formula & space group & case & functional & remark & result \\
\hline
Ba4H4At3Br & I4mm & - & PBEsol & - & hole mass (harmonic mean over directions) 0.612 m_e; shear modulus (Hill average) 14.42 GPa; Young's modulus (Hill average) 36.30 GPa; elastic constant C11 57.73 GPa; elastic constant C12 14.75 GPa \\
Ga4AlBN6 & R3 & - & r2SCAN & - & hole mass (harmonic mean over directions) 0.704 m_e \\
Zn3InAlSe3S3 & P1 & - & PBEsol+D3(BJ) & - & hole mass (harmonic mean over directions) 0.700 m_e \\
BiFeB2O6 & R-3 & - & LDA & not the ground state & hole mass (harmonic mean over directions) 1.192 m_e; largest spin moment on one atom 4.175 μB \\
K2HgSiSe4 & I-42m & - & r2SCAN & - & hole mass (harmonic mean over directions) 1.140 m_e \\
CuAuAl2O4 & P-6m2 & superlattice, 1/1 stacking & PBEsol & - & hole mass (harmonic mean over directions) 0.428 m_e; shear modulus (Hill average) 78.54 GPa; Young's modulus (Hill average) 206.8 GPa; highest zone-centre vibration of the computed cell 804.3 cm⁻¹; Poisson's ratio (Hill average) 0.317; longitudinal speed of sound in a polycrystal 6.261 km/s \\
B6P2AsSb3 & P3m1 & - & r2SCAN+rVV10 & doubtful: the gap is so narrow that the bands may be inverted & hole mass (harmonic mean over directions) 0.258 m_e \\
K2Mg2SbBi & P4mm & - & r2SCAN+rVV10 & doubtful & hole mass (harmonic mean over directions) 0.313 m_e \\
Ca2Pb3O8 & C2/m & - & r2SCAN & doubtful & hole mass (harmonic mean over directions) 3.848 m_e \\
ordered Ba0.5Sr0.5Te & R3m & - & PBEsol & - & hole mass (harmonic mean over directions) 0.339 m_e; shear modulus (Hill average) 17.49 GPa; Young's modulus (Hill average) 44.60 GPa; elastic constant C11 50.35 GPa; elastic constant C12 23.08 GPa \\
AlPOS3 & P1 & - & TASK & doubtful & hole mass (harmonic mean over directions) 1.660 m_e \\
Al2SSe2 & I41md & - & r2SCAN & - & hole mass (harmonic mean over directions) 0.556 m_e \\
CaZnSi2N4 & I-4 & - & vdW-DF & doubtful & hole mass (harmonic mean over directions) 2.843 m_e \\
Cs3K3BrCl2I3 & Cm & - & PBEsol & doubtful & hole mass (harmonic mean over directions) 1.463 m_e \\
PbSnSTe & P21/m & - & r2SCAN+rVV10+SOC & doubtful: the gap is so narrow that the bands may be inverted & hole mass (harmonic mean over directions) 0.077 m_e \\
NaLiH2S2 & C2 & - & LDA & - & hole mass (harmonic mean over directions) 1.276 m_e \\
LiReO4 (lithium perrhenate) & I-4 & - & PBEsol & doubtful & hole mass (harmonic mean over directions) 3.911 m_e \\
SrLa2ZnO5 & I4/mcm & - & r2SCAN & - & hole mass (harmonic mean over directions) 1.068 m_e; highest zone-centre vibration of the computed cell 645.4 cm⁻¹ \\
RbCsAg2Au2P2 & C2 & - & PBEsol & - & hole mass (harmonic mean over directions) 0.247 m_e; shear modulus (Hill average) 5.80 GPa; Young's modulus (Hill average) 16.48 GPa; highest zone-centre vibration of the computed cell 436.4 cm⁻¹; energy of mixing from RbCsAu4P2 and RbCsAg4P2 in the I-4m2 structure -7.063 meV/atom; Poisson's ratio (Hill average) 0.420 \\
Na2ThAs2 & P-3m1 & - & vdW-DF-cx & doubtful & hole mass (harmonic mean over directions) 0.942 m_e \\
BaSrZn2O2S2 & P3m1 & - & r2SCAN & - & hole mass (harmonic mean over directions) 1.464 m_e \\
TlPF6 (thallium hexafluorophosphate) & R-3 & - & MS-B86bl & doubtful & hole mass (harmonic mean over directions) 2.739 m_e \\
ordered HgAs1.25P0.75 & P1 & - & r2SCAN & doubtful & hole mass (harmonic mean over directions) 0.494 m_e \\
kesterite copper zinc germanium selenide & - & - & HSE06 & - & hole mass (harmonic mean over directions) 0.276 m_e \\
PbSi4C5 & I-4m2 & - & GFN1-xTB (tight binding) & doubtful & hole mass (harmonic mean over directions) 0.963 m_e \\
Bi3AsO4F4 & P1 & - & r2SCAN+D3(BJ) & doubtful & hole mass (harmonic mean over directions) 0.926 m_e \\
LiGaGeSeS3 & P1 & - & r2SCAN & doubtful & hole mass (harmonic mean over directions) 0.712 m_e \\
H2AlCl5 & P1 & - & rVV10 & doubtful & hole mass (harmonic mean over directions) 4.345 m_e \\
AgIn2GaF6 & P-3m1 & - & r2SCAN+SOC & doubtful & hole mass (harmonic mean over directions) 3.439 m_e \\
ScSb3Se4Te2 & Cm & - & LDA & - & hole mass (harmonic mean over directions) 0.507 m_e \\
Cd2P2O7 (cadmium pyrophosphate) & C2/m & - & PBEsol & - & hole mass (harmonic mean over directions) 1.424 m_e; shear modulus (Hill average) 41.54 GPa; Young's modulus (Hill average) 111.3 GPa; Poisson's ratio (Hill average) 0.340; longitudinal speed of sound in a polycrystal 5.957 km/s \\
KNaMgTe2 & I-4m2 & - & vdW-DF3-opt1 & - & hole mass (harmonic mean over directions) 0.691 m_e; elastic constant C11 38.14 GPa; elastic constant C12 8.90 GPa; elastic constant C13 8.51 GPa; elastic constant C33 35.76 GPa \\